Crystal; Space group; Case; Theory; Remark; E_surf [J/m2]
MgPdGa; P-62m; (10-10) surface, 8.5 Å thick film; HSEsol; doubtful: it includes the strain energy of another functional's geometry; 1.21